Simulation summary

Formula	Space group	Case	Functional	Remark	Result
monoclinic K2TaNbO6	Cm, #8	uniaxial strain ∥ [001]: +2%	optB88-vdW	-	hole effective mass (harmonic mean over directions) 1.631 m₀
monoclinic Ga2Al3As5	Cm, #8	-	SCAN+rVV10	-	hole effective mass (harmonic mean over directions) 0.197 m₀
cubic AuPF6	Fm-3m, #225	-	r2SCAN meta-GGA	doubtful	hole effective mass (harmonic mean over directions) 4.455 m₀
CdZn6Te7	R3m	-	r2SCAN meta-GGA	-	hole effective mass (harmonic mean over directions) 0.344 m₀
CaGaAsO	P63mc	+1.5% shear strain between [0001] and [1-100]	r2SCAN meta-GGA	-	hole effective mass (harmonic mean over directions) 0.235 m₀; E_strained − E_unstrained 0.435 meV atom⁻¹; shear component of the stress tensor 0.492 GPa
C7H6FN3O4S2	P1	+1.2% biaxial strain in the (001) plane	HSE06+D3	doubtful	hole effective mass (harmonic mean over directions) 6.512 m₀
Ag2CdSiSTe3	Cm	-	r2SCAN+D4	-	hole effective mass (harmonic mean over directions) 0.533 m₀
monoclinic Cd5SSeTe3	Cm, #8	-	DFT (PBEsol)	-	hole effective mass (harmonic mean over directions) 0.402 m₀
BaAu2SiSe4	I222	-	MS0	-	hole effective mass (harmonic mean over directions) 0.507 m₀
rhombohedral Sr2NCl	R-3m, #166	-	DFT (PBEsol)	doubtful	hole effective mass (harmonic mean over directions) 2.299 m₀
monoclinic C4H10F4GeS2	P21/c, #14	-	HSE06+D3	doubtful	hole effective mass (harmonic mean over directions) 9.262 m₀
monoclinic Ca4Sn2S3O5	Pm, #6	-	r2SCAN meta-GGA	doubtful	hole effective mass (harmonic mean over directions) 0.865 m₀
tetragonal SrMoS4	I41/amd, #141	+4.5% biaxial strain parallel to (001), zero out-of-plane strain	vdW-DF-cx	-	hole effective mass (harmonic mean over directions) 2.232 m₀
Sr4ZnO5	I4	-	EV93	doubtful	hole effective mass (harmonic mean over directions) 1.702 m₀
monoclinic C6H6S6	P21/c, #14	pressure: 4.5 GPa	TASK	doubtful	hole effective mass (harmonic mean over directions) 3.733 m₀
WMo2S6	-	2D sheet	r2SCAN meta-GGA	-	hole effective mass (harmonic mean over directions) 4.530 m₀
trigonal Cd5ZnSSe5	P3m1, #156	-	TM	-	hole effective mass (harmonic mean over directions) 0.261 m₀
monoclinic C2H9N11O8	C2/c, #15	pressure: 2 GPa	DFT-LDA	-	hole effective mass (harmonic mean over directions) 3.884 m₀
monoclinic Ag2ZnSiSSe3	Cm, #8	-	DFT (PBEsol)	doubtful	hole effective mass (harmonic mean over directions) 0.373 m₀
arsenopyrite-type IrN2	-	-	DFT (PBEsol)	-	hole effective mass (harmonic mean over directions) 0.403 m₀
trigonal HfW2S8	P-3m1, #164	-	AK13	-	hole effective mass (harmonic mean over directions) 1.950 m₀
CsAlAsH	P3m1	+1.6% biaxial strain in the (0001) plane	TM	-	hole effective mass (harmonic mean over directions) 1.206 m₀; E_strained − E_unstrained 3.215 meV atom⁻¹; mean in-plane stress σ_∥ (positive = tensile) 1.356 GPa
rhombohedral perovskite KNbO3	-	-1.5% (11-20) biaxial strain	SCAN+rVV10	doubtful	hole effective mass (harmonic mean over directions) 1.514 m₀
monoclinic CuBS2	P21, #4	-	DFT (PBEsol)	-	hole effective mass (harmonic mean over directions) 1.396 m₀; G_Hill 39.91 GPa; Hill Young's modulus E_H 101.2 GPa; Poisson's ratio (Hill) 0.268; longitudinal sound velocity v_l (polycrystalline) 5.764 km/s
cubic Sr2NH	Fd-3m, #227	-	OFR2	-	hole effective mass (harmonic mean over directions) 4.185 m₀
rhombohedral TiNBr	R-3m, #166	-0.75% (0001) biaxial strain	rev-vdW-DF2	-	hole effective mass (harmonic mean over directions) 0.940 m₀; E_strained − E_unstrained 1.374 meV atom⁻¹; mean in-plane stress σ_∥ (positive = tensile) -1.752 GPa
trigonal Cu2GaAlO4	P-3m1, #164	+1.6% biaxial strain parallel to (0001), zero out-of-plane strain	DFT (PBEsol)	doubtful: two programs disagree under PBEsol	hole effective mass (harmonic mean over directions) 3.731 m₀
C4H5N3Se	P-1	-	GLLB-SC	-	hole effective mass (harmonic mean over directions) 4.396 m₀
C6Cl2N2S4	P21/c	at 6 GPa	r2SCAN+D3(BJ)	doubtful	hole effective mass (harmonic mean over directions) 1.176 m₀
monoclinic Mg3AsCl3	Pm, #6	-	DFT (PBEsol)	-	hole effective mass (harmonic mean over directions) 0.503 m₀; G_Hill 6.78 GPa; Hill Young's modulus E_H 17.92 GPa; Poisson's ratio (Hill) 0.322; longitudinal sound velocity v_l (polycrystalline) 3.487 km/s
rhombohedral PbLa2ZrO6	R32, #155	-	DFT (PBEsol)	-	hole effective mass (harmonic mean over directions) 2.128 m₀
trigonal SnY4S7	P-3m1, #164	-	r2SCAN+rVV10	-	hole effective mass (harmonic mean over directions) 1.356 m₀